Computed values

Formula, Symmetry, System, Theory, Remark, Result
Al3GaPAs2Sb, Cm, -, GFN1-xTB (tight binding), -, shear modulus (Hill average) 26.62 GPa; Young's modulus (Hill average) 69.59 GPa; highest zone-centre vibration of the computed cell 383.4 cm⁻¹; energy of mixing from Ga4PAs2Sb and Al4PAs2Sb in the P-42m structure -25.88 meV/atom; Poisson's ratio (Hill average) 0.307; Vickers hardness (empirical estimate) 4.019 GPa
Cr3GeN, P-421m, "(100) surface, 10.6 Å film", DFT-PBE, "doubtful: the average over energy may be far from the value at the Fermi level itself, and can even change the other way", density of states within about 0.2 eV of the Fermi level 0.987 states/eV per atom
FeCo3B2, Fmm2, -, DFT-PBE, -, energy of formation -0.26 eV/atom
monoclinic ScAl₃O₆, "Cm, no. 8", "V(O)× defect (next to 1 Al and 2 Sc), relative to the pure elements, supercell of 30 atoms", DFT-PBEsol, -, defect formation energy 6.51 eV
monoclinic ordered In₀.₅Ga₀.₅AlO₃, "Cm, no. 8", "Oᵢ× defect, relative to the pure elements, supercell of 30 atoms", DFT-PBEsol, -, defect formation energy 1.86 eV
monoclinic ordered Sc₀.₇₅Al₀.₂₅N, "C2/m, no. 12", "(0 1 0)-oriented surface, t_film = 7.7 Å", DFT (LDA), doubtful: it includes the strain energy of another functional's geometry, surface energy 3.03 J/m2
2H-molybdenum disulphide, "P6₃/mmc, no. 194", "Fe(Mo) defect, on 1 of 8 sublattice sites", PBE0, -, theoretical widest gap near the Fermi level 0.947 eV; theoretical gap between filled and empty levels 0.947 eV; net spin moment of the cell 2 μB; largest spin moment on one atom 2.943 μB
D03 triiron aluminide, -, "(1 1 0)-oriented surface, t_film = 8.0 Å", DFT-PBEsol, -, net moment 1.59 μB/atom